DFT results

With DFT-LDA, we obtain for Lu4SnGeTe2 in I-4 (remark: doubtful: it includes the strain energy of another functional's geometry) an energy of mixing from Lu2GeTe and Lu2SnTe in the I-42d structure of 0.063 meV/atom.